Computed values

Si, interstitial Re (Re_i), charge -1, spin 1, about Td symmetry, nucleus: Si with 4 Si at 2.36 Å, 6.08 Å from the atom with the most spin, mean of 24 alike by r²SCAN on HSE06 geometries (remark: sensitive to the k-mesh) -> Voronoi spin population of the atom 0.006 electrons